## amorphous In-Ga-O with In:Ga = 2:1, In atom (neighbours O at 2.12, 2.12, 2.17, 2.18 and 2.44 Å; H at 1.93 Å; nearest metal Ga at 3.06 Å; 1.93 Å from the defect) at interstitial H (charge -1; as H on metal; nearest metals In at 1.9 Å, In at 1.9 Å, Ga at 2.3 Å, In at 3.2 Å and Ga at 3.3 Å)
r²SCAN ΔSCF results
remark: not checked against measurements; a learned potential made the glass; usually not the lowest form at this charge; without the cell's charged background, about 0.2 eV higher per unit of positive charge
In 3d BE shift vs. mean In BE of the defect-free film: -0.04 eV

## the gas-phase oxidative addition Ir(Me-amd)(CO) + CH3OH → IrH(Me-amd)(CH3O)(CO), Me-amd: N,N'-dimethylacetamidinate
ωB97M-V//ωB97X-D3(BJ) results
remark: this method missed its lab check on transition metals' reaction enthalpies
ΔH of reaction at 298 K: -126.9 kJ/mol
reaction Gibbs energy Δ_rG at 100 °C and 1 bar: -60.0 kJ/mol
reaction Gibbs energy Δ_rG at 200 °C and 1 bar: -41.9 kJ/mol
reaction Gibbs energy Δ_rG at 300 °C and 1 bar: -24.0 kJ/mol
reaction Gibbs energy Δ_rG at 400 °C and 1 bar: -6.4 kJ/mol

## amorphous In-Zn oxide (In:Zn = 2:1), In atom (with a share of the trapped electrons; neighbours O at 2.07, 2.16, 2.23 and 2.24 Å; nearest metal In at 2.91 Å; 1.88 Å from the defect) at an O vacancy with one H 2.5 Å away (charge -1; as H on metal; the missing O was bonded to 4 In; the metals nearest to the vacant site are In at 1.6 Å, In at 1.9 Å, In at 2.4 Å, In at 2.6 Å and Zn at 3.6 Å)
r²SCAN ΔSCF results
remark: not checked against measurements; a learned potential made the glass; it may ionize in a larger cell; metals trap two of the electrons, and in HSE06 such forms are almost never as stable as charge +1; without the cell's charged background, about 0.2 eV higher per unit of positive charge
In 3d BE shift vs. mean In BE of the defect-free film: -0.36 eV

## Ge(110) with a full top-site H termination (one H per top Ge atom) after adsorbing 4.4 H per nm², reaction 1/2 H2(g) → H(surface), 1.36 nm² supercell
r²SCAN+rVV10 results
remark: this method missed its lab check on metals; a rebuilt layer, which a real surface needn't reach
ΔE_r averaged over coverage from 0 to this value: 0.18 eV

## InSb (F-43m) with Ge on 3.12% of the In sites (4.5×10²⁰ cm⁻³), periodic array of neutral dopants, at the undoped r2SCAN+rVV10 lattice, no spin-orbit coupling
TASK on r²SCAN geometries results
remark: not checked against measurements; the sampled k-points may miss some valleys
Fermi level relative to the conduction band minimum of the undoped host at the same electron concentration with a jellium background: 0.991 eV

## O_i near the interfaces of the HfO2/SiO2/Si(001) stack, depth 0.8 Å in Si at interface 1 (top (001) Si face against SiO2), bonded to 2 Si in charge state 0 and to 2 Si in charge state -2
hybrid DFT (HSE06) results
remark: one site in one model; one charge is only metastable; the defect moves or rebonds away from this site; not converged with the cell's size; its depth differs with its charge; this method missed its lab check
energy of the -1/-2 charge transition level above the valence-band maximum of silicon: -3.44 eV
(-1/-2) charge transition level below the CBM of Si: 4.57 eV
(-1/-2) charge transition level above the a-SiO2 VBM: 0.43 eV
E_C − E_t (-1/-2, a-SiO2): 7.04 eV
(-1/-2) charge transition level above the a-HfO2 VBM: -0.25 eV
E_C − E_t (-1/-2, a-HfO2): 5.80 eV

## α-quartz SiO2(10-10) with 7.6 vicinal silanols per nm², ordered monolayer of the silanetriol C10H7F17O3Si (O-H* + R-Si(OH)3 → O-Si(OH)2R* + H2O, R = 1H,1H,2H,2H-perfluorodecyl), packing density 2.55 molecules/nm², 2 per supercell
BEEF-vdW on rev-vdW-DF2 geometries results
remark: not checked against measurements; the silanes aren't cross-linked
reaction energy per molecule relative to the uncoated surface and gas-phase molecules (negative = favorable): -1.06 eV

## gas-phase protolysis TaH3Cp2 + PH3 → TaH3(PH2)Cp + CpH
r²SCAN-D4//ωB97X-D3(BJ) results
remark: the same calculation in ωB97M-V missed its lab check on transition metals' reaction enthalpies
ΔH of reaction at 298 K: 201.1 kJ/mol

## Zr(CH3)Cl3/D0_23-ZrAl3(110) (Al-terminated)
rev-vdW-DF2 results
minimum adsorbate–surface Zr–Al distance: 2.93 Å
shortest bond between an Zr atom of the adsorbate and an Zr atom of the surface: 2.98 Å
minimum adsorbate–surface C–Al distance: 2.19 Å
minimum adsorbate–surface Cl–Al distance: 2.39 Å
intramolecular Zr–C bond length of the adsorbed species: 2.44 Å
longest carbon-hydrogen bond length in the adsorbate: 1.12 Å

## adsorbate-free Pd(111), N atom (in F2N; bonded to 2 F, and to Pd of the surface) of reacted NF3 (split into F2N (on Pd) and F (on Pd)), surface coverage 0.95 nm⁻²
RPBE ΔSCF on r²SCAN+rVV10 geometries results
remark: not checked against measurements; other products may be lower
shift in N 1s core ionisation energy (binding energy plus adsorbate-free surface work function) relative to nitrogen attached to 3 F in NF3 gas: -8.16 eV

## a shorted capacitor of tetragonal (P4mm) KNbO3 (001) between Ir-ended IrAl(001) electrodes, 16 cation planes thick, ending in NbO2 below and KO above, CsCl-type IrAl strained to fit the film, abrupt single-domain model, polarized toward the top interface, reached by spontaneous reversal from the opposite polarity
PBEsol on r²SCAN+rVV10 geometries results
remark: the same calculation in HSE06 missed its lab check; the electrode is strained by up to 6.1%; sensitive to the k-mesh; carriers spilled into the film in r2SCAN+rVV10, so barriers and fields reflect a pinned band edge, not the interface
φ_Bn at the interface where P points from the electrode into the film: 0.04 eV
n-type Schottky barrier with polarisation pointing towards the interface: -0.32 eV
p-type SBH (polarization away from the interface): 1.51 eV
p-type Schottky barrier with polarisation pointing towards the interface: 1.87 eV

## zinc oxide (ZnO), pair made of a substitutional lithium impurity at the zinc site and a substitutional sulfur impurity at the oxygen site, charge 0, spin 1/2, about Cs symmetry, nucleus: Li with 3 O at 1.87 to 1.88 Å and 1 S at 2.43 Å, part of the defect, 2.43 Å from the atom with the most spin
r²SCAN on HSE06 geometries results
remark: this charge is never the stable one
⁷Li isotropic hyperfine coupling constant: -3.54 MHz
axial component b of the ⁷Li hyperfine tensor (A∥ = A_iso + 2b): 1.14 MHz
quadrupole coupling constant χ(⁷Li): -0.34 MHz
spin-up minus spin-down electron count in the atom's Voronoi cell: 0.016 electrons

## dissociation of Ta(CH3O)4(NH2)* into Ta(CH3O)4(NH)* and H* on N-terminated ε-TaN(10-11)
r²SCAN+rVV10//rev-vdW-DF2 results
remark: the same calculation in rev-vdW-DF2 missed its lab check; a bond is so stretched that an adsorbate may be little more than its pieces
activation energy (E_a) relative to the adsorbed reactant state: 1.24 eV

## splitting of Nb(CH3)3Cl2* into Nb(CH3)2Cl2* and CH3* on the silicon-terminated (10-12) face of NbSi2 already carrying 7.8 adsorbed chlorine atoms per square nanometer, supercell area of 1.53 nm²
r²SCAN+rVV10//rev-vdW-DF2 results
remark: the same calculation in rev-vdW-DF2 missed its lab check on clean surfaces' barriers; the surface itself rearranges; an adsorbed state may be short-lived; the layer has a lower arrangement that the search missed; DFT didn't follow the whole path
activation energy (E_a) relative to the adsorbed reactant state: 0.63 eV

## C [Fd-3m], interstitial C at the 90° Shockley partial, Burgers vector 1/6⟨112⟩, line along ⟨110⟩, glide plane (111), core structure: glide set, with the double-period reconstruction, one defect per 10.1 Å of line
DFT (r2SCAN) results
remark: this method missed its lab check in Si
defect–dislocation interaction energy, attraction counted as positive, Fermi energy 0.01 eV above the valence band edge: 7.56 eV
defect–dislocation interaction energy, attraction counted as positive, Fermi energy 3.88 eV above the valence band edge: 8.23 eV

## bixbyite In2O3(111) ALD starting surface with 3.4 bridging hydroxyls (OH) per nm², reaction O-ZnCl* + H2O → O-Zn(OH)* + HCl (co-reactant's ligand exchange; following O-H* + ZnCl2 → O-ZnCl* + HCl; the grafted Zn is bonded to one O and one OH of the surface), 1.78 nm² supercell
r²SCAN+rVV10 results
zero-point vibrational contribution to ΔE_ads in the pre-reaction state: 0.12 eV
zero-point vibrational contribution to the energy of reaction, from isolated reactants to isolated products: -0.09 eV

## CdTe (space group F-43m) doped with 4.5×10²⁰ cm⁻³ Br occupying 3.12% of the Te sublattice, periodically arranged neutral impurities, cell dimensions from r2SCAN+rVV10 for the undoped crystal, no spin-orbit interaction
DFT (r2SCAN) results
remark: not checked against measurements
VBM shift upon doping, with host-core alignment: -0.060 eV
unfolded weight at the valence band edge E_v: 96 %
VBM weight on Br: 0.5 %
ΔE_CBM (doped minus undoped, host cores aligned): -0.113 eV
remaining spectral weight at the bottom of the conduction band: 96 %
percentage contribution of bromine to the conduction band minimum (CBM): 1.1 %

## near-interfacial C-on-O defect (H added) in Al2O3 (amorphous) on In2O3(001) (bixbyite), 0.4 Å from interface 1 on the amorphous Al2O3 side
HISS results
remark: one site in one model; the defect moves or rebonds away from this site; the passivant doesn't stay bonded at the defect; a nearby site is lower; a lower state of another sort isn't counted; includes a wider rearrangement of the stack; an unsure charge correction; its depth differs with its charge; not checked against measurements
energy of the passivation reaction (products minus reactants), with the atomic chemical potential set by H2 molecules and E_F at the centre of the gap of bixbyite In2O3: -2.03 eV

## PbZrO3 [Pbam], Co on Zr's site
DFT (r2SCAN) results
remark: this charge state isn't settled
Bader charge on Co for defect charge state q = +6: 1.70 e
Bader charge on Co for defect charge state q = +1: 1.74 e
Bader charge on Co for defect charge state q = 0: 1.67 e
Bader charge on Co for defect charge state q = -1: 1.67 e

## Sn occupying a Ni site at the coincidence-site-lattice Σ9 (221)[1-10] symmetric tilt boundary in CsCl-type NiAl, solute at the Ni site with the most free volume, 1 atom per 0.74 nm²
DFT (r2SCAN) results
remark: not checked against measurements
E_seg vs. substitutional solute in bulk NiAl (E_seg < 0: segregation favored): -1.08 eV

## h-BN (monolayer, free-standing), defect: Co_B
rev-vdW-DF2 results
remark: depends on the cell's size; not checked against measurements
formation energy when neutral, from hcp Co and α-B: 6.23 eV

## molecular O2 interstitial defect in amorphous InGaO (In/Ga = 3/1), mean over near-void sites
hybrid DFT (HSE06) results
remark: a learned potential made the glass; not checked against measurements, and a related check on crystals missed
transition level (2-/0) below E_c: 0.40 eV
acceptor level (-/0) below E_c: 0.58 eV
double acceptor level (2-/-) below E_c: 0.23 eV

## bare Pt(111) substrate, ordered monolayer of the phosphonic acid C18H39O3P (R-PO(OH)2 → RPO3* + H2, R = octadecyl)
BEEF-vdW on rev-vdW-DF2 geometries results
remark: this kind of calculation missed its lab check
surface density that minimises the energy per adsorbed molecule (3.75, 4.28 and 5 compared): 3.75 molecules/nm²

## interstitial H near the interface of HfO2 on Si(001), 0.7 Å into the amorphous HfO2 from interface 1, the upper (001) face of Si against HfO2, bonded to 1 O at charge +1, bonded to 1 Hf + 1 Si at charge -1
TASK results
remark: one site in one model; its rebonding leaves an atom further out short of a bond; its depth differs with its charge; the same calculation in HSE06 missed its lab check
effective correlation energy U for defect charge q = 0: -2.43 eV